DFT results

HfNiSc, (001)-oriented film, ca. 8 Å thick, in the ordered crystal's own setting, outermost Sc sites occupied by Ti by DFT (PBEsol) -> net spin moment 0.20 μB/atom
(110)-oriented RhTa4 surface (space group I4/m), 15.1 Å slab by DFT (PBEsol) -> density of states within about 0.2 eV of the Fermi energy 1.031 states/eV per atom
In5AlAs2Sb4 (space group P1), neutral As-on-Sb antisite (site 4 of 4), 36-atom cell by DFT (r2SCAN) -> mean outward relaxation of the nearest neighbours around the defect -0.145 Å, largest host-atom relaxation distance 0.160 Å
Ge3Ni12Zn (space group Im-3m) by DFT (PBEsol) -> density 9.360 g cm⁻³, average nearest-neighbor distance ⟨d_NN⟩ 2.488 Å, cell length a 7.050 Å, average nearest-neighbor distance around Ge (CN = 12) 2.491 Å, average nearest-neighbor distance around Zn (CN = 12) 2.498 Å
(010)-oriented AlV3 surface (space group Cmmm), 8.5 Å slab by WC -> work function φ 4.59 eV
Pt2ScZn (space group I-4m2) by DFT (LDA) -> density of states within about 0.4 eV of the Fermi energy 0.337 states/eV per atom
(010)-oriented Cu2S5Sr2U surface (space group C2/m), 3.9 Å slab by DFT (r2SCAN) -> conduction band minimum below the vacuum level 3.09 eV
(010)-oriented O5Sr2Zn3 surface (space group Immm), 4.2 Å slab by DFT (LDA) (remark: doubtful: it includes the strain energy of another functional's geometry) -> surface energy 1.16 J/m^2
Mg6InGa5 (space group C2/m), (010) surface, 12.9 Å film by DFT (r2SCAN) -> work function φ 3.83 eV
BaGaSnH (space group P3m1) by DFT (r2SCAN) -> cell length a 4.557 Å, unit-cell edge length c 5.393 Å
(101)-oriented PdTl2 surface (space group I4/mcm), 6.5 Å slab by DFT (r2SCAN) -> density of states within about 0.2 eV of the Fermi energy 0.477 states/eV per atom
MgPd4Pt (space group Cmmm) by PET-OMat-S (machine-learned potential) -> atomic volume 15.5 Å³ per atom
MgLaY (space group I4mm), (100) surface, 9.4 Å film by HSEsol -> work function φ 2.97 eV
La5MgSc2 (space group I4mm), Mn_{Mg}, 1 in every 4 substituted by DFT (PBEsol) -> density of states within about 0.4 eV of the Fermi energy 1.333 states/eV per atom, spin polarisation near the Fermi level -0.64 %, total magnetization of the cell 3.393 Bohr magnetons, maximum local spin moment 4.029 Bohr magnetons
Sr2HfPbO6 (space group P21/c), (010) surface, 5.9 Å film by DFT (PBEsol) -> calculated E_gap 1.81 eV
Cr2S4Zr, (001)-oriented film, ca. 11 Å thick, in the ordered crystal's own setting, outermost S sites occupied by Te by DFT (LDA) -> net spin moment 0.39 μB/atom